Simulation summary

PBEsol ΔSCF on r2SCAN+rVV10 geometries run on amorphous HfO2 with 6.7 OH per nm², surface Hf atom (bonded to 5 O, and to O and Cl of the adsorbate; 3.0 Å below the adsorbate-free surface's top heavy atom) beside reacted SOCl2 (split into ClO2S (with O from the slab, on Hf) and Cl (on Hf)), coverage 0.84 per nm² (remark: its lab check passed, but had no case like this; one small patch, and a learned potential made the glass; other products may be lower; less sure for a transition metal in a compound) finished: Hf 4f7/2 CLS relative to the substrate component = 0.51 eV